DFT results

Task: estimate the r2SCAN meta-GGA result for the 12 O atoms (those within 4 Å of the defect) at an O vacancy holding one H (charge -1; as H on metal; the missing O was bonded to 3 In and 2 Zn; nearest metals In at 1.8 Å, Zn at 2.1 Å, In at 2.3 Å, In at 2.8 Å and Zn at 2.9 Å) in amorphous In-Zn-O with In:Zn = 1:2 (remark: not checked against measurements; a learned potential made the glass; it may ionize in a larger cell; metals trap two of the electrons, and in HSE06 such forms are almost never as stable as charge +1; without the cell's charged background, about 0.2 eV higher per unit of positive charge).
Answer: mean initial-state ΔEB(O 1s) relative to the same atoms with no defect 0.13 eV

Q: What does r2SCAN meta-GGA give for the 11 non-hydroxyl O atoms (those within 4 Å of the defect) at interstitial H (charge -1; as a hydroxyl; nearest metals Zn at 2.4 Å, Zn at 2.5 Å, In at 2.7 Å, In at 3.0 Å and Zn at 3.1 Å) in amorphous InGaZnO_x (In/Ga/Zn molar ratio 5/1/3) (remark: not checked against measurements; a learned potential made the glass; it may ionize in a larger cell; metals trap two of the electrons, and in HSE06 such forms are almost never as stable as charge +1; without the cell's charged background, about 0.2 eV higher per unit of positive charge)?
A: The mean initial-state ΔEB(O 1s) relative to the same atoms with no defect is -0.06 eV.

Task: estimate the r2SCAN meta-GGA result for the 12 O atoms (those within 4 Å of the defect) at interstitial H (charge -1; as H on metal; nearest metals Zn at 1.6 Å, Zn at 1.8 Å, Ga at 3.1 Å, Ga at 3.2 Å and Zn at 3.3 Å) in amorphous Ga-Zn-O with Ga:Zn = 1:1 (remark: not checked against measurements; a learned potential made the glass; usually not the lowest form at this charge; without the cell's charged background, about 0.2 eV higher per unit of positive charge).
Answer: mean initial-state ΔEB(O 1s) relative to the same atoms with no defect 0.00 eV

Task: estimate the r2SCAN meta-GGA result for the 10 non-hydroxyl O atoms (those within 4 Å of the defect) at interstitial H (charge -1; as a hydroxyl; nearest metals Zn at 2.2 Å, Zn at 2.4 Å, Zn at 2.4 Å, Zn at 2.4 Å and Zn at 2.7 Å) in amorphous Ga-Zn-O with Ga:Zn = 1:2 (remark: not checked against measurements; a learned potential made the glass; metals trap two of the electrons, and in HSE06 such forms are almost never as stable as charge +1; includes a lasting rearrangement of the glass; without the cell's charged background, about 0.2 eV higher per unit of positive charge).
Answer: mean initial-state ΔEB(O 1s) relative to the same atoms with no defect 0.03 eV